Within HSE06, the (101) surface of BeZnSi2As4 (space group I-4) (ending in half a plane of As over Be, from the bulk band edges) is found to have an electron affinity of 3.75 eV.
the orthorhombic SrSn2Se3(101) surface (space group Immm, orthorhombic) (terminated by a half layer of SrSe over SnSe, from the bulk band edges) was studied in HSE06, where its electron affinity equals 2.84 eV.
the rhombohedral Sr4IrO6(10-11) surface (space group R-3c, rhombohedral) (terminated by O over 2 Sr, from the bulk band edges) was studied in r2SCAN, where its electron affinity equals 1.98 eV.
the rhombohedral Bi2NiGaO6(0001) surface (space group R3, rhombohedral) (terminated by Bi over 3 O, from the bulk band edges) was studied in HSE06, where its electron affinity equals 3.78 eV.